First-principles data

According to PBEsol, intermetallic SrCaAu2Zn [Imm2, #44] (+1% uniaxial strain along [001]) has a calculated band gap of 0.00 eV.
According to LDA, intermetallic Mo2CuAl [P4/mmm, #123] has a calculated band gap of 0.00 eV.
At the optB86b-vdW level, Al7P6As [R3m, #160] shows a calculated band gap of 1.31 eV.
At the GFN1-xTB (tight binding) level, Si3C [Imm2] shows a calculated band gap of 0.00 eV.